Computed values

HISS gives an O vacancy with added 2 H near the interface of Al-doped HfO2/SiO2 on Si(001) (0.5 Å into the amorphous SiO2 from interface 2, the first interface of SiO2 with HfO2) (remark: one site in one model; shallow levels aren't counted) a thermodynamically stable charge state across the entire band gap of Si of 0.00 e. r2SCAN gives B on Si's site near the interface of Si3N4 on Si(001) (9.3 Å into the Si from interface 1) (remark: one site in one model; shallow levels aren't counted) a thermodynamically stable charge state across the entire band gap of Si of -1 e. r2SCAN predicts that the N_2O≡Si• dangling bond with added Cl, near the Si₂N₂O/Si(001) interface (3.4 Å from interface 2 on the amorphous Si₂N₂O side) (remark: one site in one model; shallow levels aren't counted; a lower structure may be missing) has a thermodynamically stable charge state across the entire band gap of Si of 0.00 e. TASK predicts that a Si dangling bond (backed by three Si, a model of the Pb1 centre) with Sb in place of the Si near the interface of Si(001)/Si₄O₅N₂ interface (at a depth of 1.1 Å in the Si from interface 2) (remark: one site in one model; shallow levels aren't counted) has a thermodynamically stable charge state across the entire band gap of Si of 0.00 e. HSE06 predicts that V_O + F near the HfO₂/Si(001) interface (d = 2.7 Å from interface 1 (upper Si(001)/a-HfO₂ interface) into amorphous HfO₂) (remark: one site in one model; shallow levels aren't counted; a nearby site is lower; a lower state of another sort isn't counted) has a thermodynamically stable charge state across the entire band gap of Si of 1 e. HISS predicts that P on Si's site near the interface of Al2O3 on Si(001) (3.2 Å into the Si from interface 1, the upper (001) face of Si against Al2O3) (remark: one site in one model; shallow levels aren't counted; includes a wider rearrangement of the stack) has a thermodynamically stable charge state across the entire band gap of Si of 1 e. HISS predicts that N substituting for Si, plus added H, near the SiO₂/Si(001) interface in structural model 3 (at a depth of 7.3 Å in the Si from interface 1) (remark: one site in one model; shallow levels aren't counted; the passivant doesn't stay bonded at the defect) has a thermodynamically stable charge state across the entire band gap of Si of 0.00 e.